First-principles data

| Compound | Case | Functional | Remark | Result |
|---|---|---|---|---|
| bare Ta(110) | reaction SiH4 → SiH3* + H* (dissociative adsorption), 1.23 nm² cell | r2SCAN+rVV10 | other bonds change too | ZPE contribution to the overall reaction energy, from the separated reactants to the product -0.05 eV |
| (110) surface of silicon with one H atop every top-layer Si atom | etch step (*Si)(*SiH)SiBr2 + Br(g) → Si-Br-Si, with the radical bridging the two atoms whose bond has parted (Br• breaking the Si-Si chain bond; once the site has reacted with 1 HBr), 1.25 nm² supercell | r2SCAN+rVV10 | other bonds change too; without the halogen atom's spin-orbit coupling | ZPE(product) − ZPE(separated reactants) 0.00 eV |
| Ge(111), with one F on each top Ge atom | etch step (*Ge)2GeF2 + Br2(g) → (*Ge)GeBrF2 + *GeBr (Br2 breaking the Ge-Ge back bond; once the site has reacted with 1 F2), 1.25 nm² cell | r2SCAN+rVV10 | a ligand bridges two atoms, which the equation doesn't show; an adsorbed atom starts beneath the surface; other bonds change too | ZPE(product) − ZPE(separated reactants) 0.00 eV |
| fluorinated monoclinic HfO2(-111), with 18.3 F per nm² | ligand transfer F* + CF3COOH → CF3COO* + HF, which hands CF3COO to a top Hf atom (originally bonded to 5 F and 3 O), 1.31 nm² cell | r2SCAN+rVV10 | the ligand ends on another atom; the starting site has a lower form; the surface is metastable, as it has a lower form | zero-point correction to ΔE_r, non-interacting reactants to non-interacting products -0.07 eV |
| Si0.5Ge0.5(100)-(2×1), with one F on each dimer atom | etch step (*Si)GeF3 + *Ge-F → *Si + *Ge + GeF4(g) (GeF4 leaving, with a neighbour's F; once the site has reacted with 2 F2), at the Ge that starts bonded to F at 1.70, F at 1.76, F at 1.76, F at 2.27 and Si at 2.37 Å, whose 2.37 Å bond breaks, 1.22 nm² cell | r2SCAN+rVV10 | may include the relief of strain in an etched pit; one random arrangement of the alloy | zero-point energy correction to ΔE_rxn, products separated -0.05 eV |
| amorphous InGaZnO4 | reaction Zn-O + HBr → Zn-Br + H-O of one molecule with one Zn-O bond, at one 1.97 Å bond picked as typical, with the attacked Zn bonded to 4 O, and the leaving O to 1 Zn, 1 Ga and 2 In at angles of 104°, 106° and 112° to the bond | r2SCAN+rVV10 | a learned potential made the glass; other bonds change too; the molecule falls apart with no barrier; includes a lasting rearrangement of the glass | ZPE(products) − ZPE(free reactant molecule) − ZPE(empty glass) 0.19 eV |
| β-Si3N4(0001) (NH2: 6.0 nm⁻², NH: 6.0 nm⁻²) | etch step (*N)2(*NH)Hf(NH2) + HF(g) → (*N)2(*NH)HfF + NH3(g) (HF replacing NH2; Hf in place of the reacting Si atom; the site also has a dative bond to *NH), cell area 1.50 nm² | r2SCAN+rVV10 | - | ZPVE term in ΔE_r (sep. reactants → sep. products) 0.07 eV |